Simulation summary

crystal, symmetry, theory, remark, result
Rb2Rh3S4, Fmmm, r2SCAN shifted to the HSE06 gap, -, refractive index at 589 nm (along a) 3.22; refractive index at 589 nm (along b) 3.23; refractive index at 589 nm (along c) 2.56
Cs2MgS2, Ibam, r2SCAN+rVV10, -, electron mass (along c) 0.33 m_e; electron mass (along a) 0.34 m_e; electron mass (along b) 0.36 m_e
Cr2CoIr, P4/mmm, r²SCAN, -, absorption of a small sphere in water (400 to 700 nm) 8.1 μm²/μm³; absorption of a small sphere in water (700 to 1350 nm) 4.1 μm²/μm³
SrRh2Sn2, I4/mmm, r²SCAN, -, bulk modulus 82 GPa
La2CoGa4Sn2, I4/mmm, r²SCAN, -, volume 22 Å³/atom
Na2N2O3·H2O, Pbcm, HSE, -, theoretical least direct gap 4.51 eV; theoretical band gap with spin-orbit coupling 4.44 eV
ZrTa2C, Cmmm, r²SCAN, "metallic, and in good metals electrons carry most of the heat", bulk over shear modulus 3.62; longitudinal sound speed 4.65 km/s; transverse sound speed 2.09 km/s; mean sound speed 2.36 km/s; Debye temperature 277 K; minimum lattice thermal conductivity 0.77 W/(m K)
Ra2LaTaO6, C2/m, r2SCAN shifted to the HSE06 gap, -, refractive index at long wavelengths 2.03; electronic permittivity 4.11; refractive index at 589 nm 2.07; birefringence at long wavelengths 0.007; birefringence at 589 nm 0.008; Abbe number 37
Cr3CN, Cmcm, r²SCAN, -, bulk modulus 180 GPa
Au3Sn2Si, C2/c, r²SCAN, -, "electrons per atom (filled shells, Si 3p) 2.8; band centre from the Fermi level (filled shells, Si 3p) -4.04 eV"
tin sesquiselenide, Cc, r2SCAN+rVV10, -, volume 31 Å³/atom
Sr3LaIr8, R3m, r²SCAN, -, states at Fermi level with spin-orbit coupling 0.97 per eV per atom
NiPd5Se8, F-43m, r²SCAN, -, interband ε2 (3 eV) 10; interband ε2 (5 eV) 4.3
Zr4PdC2, Cmcm, r²SCAN, -, energy of formation -0.8 eV/atom
GaMoSbO6, P42nm, r²SCAN, -, electron density of states mass 5.8 m_e; effective density of conduction states at 300 K 3.5e+20 per cm³; distance to the next conduction band of its spin 0.00 eV; hole mass 6.9 m_e; hole density of states mass 8.2 m_e; effective density of valence states at 300 K 5.9e+20 per cm³
LaScFe2Ge2C, Cm, r²SCAN, -, shear modulus 49.9 GPa; Young's modulus 128 GPa; Poisson ratio 0.28; density 6.35 g/cm³; hydrostatic bulk modulus 94.8 GPa; universal anisotropy index 1.0